Computed values

| crystal | symmetry | functional | result |
|---|---|---|---|
| GaZnNiSr | R3m | DFT (r2SCAN) | resistivity times mean free path along worst axis 36.7 ×10⁻¹⁶ Ω m² |
| NiMnYC2 | I-4m2 | DFT (r2SCAN) | resistivity times mean free path along worst axis 13.5 ×10⁻¹⁶ Ω m² |
| MnTa8 | I4/mmm | DFT (r2SCAN) | resistivity times mean free path along worst axis 10.4 ×10⁻¹⁶ Ω m²; spin polarisation of current -22 % |
| Zr2PtAu | P21/m | DFT (r2SCAN) | resistivity times mean free path along worst axis 25.5 ×10⁻¹⁶ Ω m² |
| La4NiSn8 | Pmm2 | DFT (r2SCAN) | resistivity times mean free path along worst axis 148 ×10⁻¹⁶ Ω m² |
| PtNi3Cr | C2/m | DFT (r2SCAN) | resistivity times mean free path along worst axis 19.4 ×10⁻¹⁶ Ω m²; spin polarisation of current 20 % |
| Ga2PtMg2 | C2/m | DFT (r2SCAN) | resistivity times mean free path along worst axis 20.7 ×10⁻¹⁶ Ω m² |
| Sr3RhTi2O9 | P-3m1 | DFT (r2SCAN) | resistivity times mean free path along worst axis 162 ×10⁻¹⁶ Ω m²; spin polarisation of current -100 % |
| TiTaMo | Cm | DFT (r2SCAN) | resistivity times mean free path along worst axis 10.8 ×10⁻¹⁶ Ω m² |
| Ni2Ti2Mg | P4/mbm | DFT (r2SCAN) | resistivity times mean free path along worst axis 24.5 ×10⁻¹⁶ Ω m² |
| LaY4Se5 | C2/m | DFT (r2SCAN) | resistivity times mean free path along worst axis 16.3 ×10⁻¹⁶ Ω m² |
| Ir4TiLa2Ge3 | P-4m2 | DFT (r2SCAN) | resistivity times mean free path along worst axis 58.1 ×10⁻¹⁶ Ω m² |